When KNi2AlO6 (space group Cmcm, orthorhombic) is calculated with r2SCAN+U, the volume per atom is 12.9 A^3/atom.